Computed values

When aqueous-phase scission of the Si-N linkage of the cluster Si(NH2)(OH)2-NH2 (model for Si3N4) by HO2⁻, keeping the anion's O-O bond unbroken (3 extra explicit H2O, [etchant] = 1 M, associative pathway) is calculated with LC-ωPBE-D3(BJ)/SMD//B3LYP-D4 (remark: this method missed its lab check; the change with temperature is unreliable; ωB97M-V's Si-N barriers are far below those from measured etch rates), the log10 of the Eyring rate constant per bond (s⁻¹) at 80 °C and 1 M etchant is 6.1.